DFT results

TiW2HfSi4 (space group Pmm2) was studied in PBE, where its computed band gap equals 0.00 eV.

Within PBEsol, CuIn3As2Se2 (space group P-4m2, #115) is found to have an atomic volume of 26.1 Å³/atom.

KBiZr2O6 (space group Amm2, #38) (at 8 GPa) was studied in PBEsol, where its cell length a equals 8.190 angstrom, its cell parameter along the b axis equals 5.716 angstrom, its unit cell dimension c equals 5.811 angstrom, its mass density equals 6.428 g/cm³, its average nearest-neighbor distance equals 2.112 angstrom and its average Zr-site bond length (6 nearest neighbors) equals 2.061 angstrom.

Ge2Bi2STe4 (space group Cm, #8) was studied in PET-OMat-S (machine-learned potential), where its formation enthalpy equals -0.12 eV/atom.

Within PET-OMat-S (machine-learned potential), NiAg7 (space group Cmmm, #65) is found to have a Voigt–Reuss–Hill shear modulus of 24.78 GPa and a Hill Young's modulus E_H of 68.58 GPa.

Within WC, Li4CoZnIn2 (space group R3m, #160) ((10-10) in-plane biaxial strain of -1.6%) is found to have a computed band gap of 0.00 eV.

cubic perovskite potassium lead tribromide was studied in PBEsol, where its direction-averaged hole mass m_h (harmonic mean) equals 0.126 m_e.

rock-salt SrS (space group Fm-3m) (+1% uniaxial strain along [001]) was studied in WC, where its wavenumber of the lowest-lying optical phonon at the Brillouin zone centre (negative if imaginary) equals 178.9 cm⁻¹.